Calculated properties

- monoclinic Ga$_{2}$O$_{3}$, Zn on the Ga site complexed with Zr on the Ga site, q = 0, 6-fold coordinated Ga site, host Ga–O bond lengths 1.94–2.07 Å: r²SCAN (remark: such values missed their lab check, which had only other elements) Ga 2p binding energy shift relative to defect-free bulk in the initial-state approximation (single atom 2.8 Å from the defect centre) -0.03 eV, Ga 2p binding energy shift relative to defect-free bulk in the initial-state approximation (single atom 4.0 Å from the defect centre) -0.15 eV, Ga 2p binding energy shift relative to defect-free bulk in the initial-state approximation (single atom 4.5 Å from the defect centre) -0.25 eV, Ga 2p binding energy shift relative to defect-free bulk in the initial-state approximation (single atom 4.7 Å from the defect centre) 0.14 eV